Simulation summary

| formula | space group | system | method | computed widest gap near the Fermi level [eV] | computed gap between filled and empty levels [eV] |
|---|---|---|---|---|---|
| ordered ZrSe₁.₅Te₀.₅ | C2/m, No. 12 | neutral V_Se center (site 3 of 3), 36-atom cell | HSE06+D3(BJ) | 0.659 | 0.000 |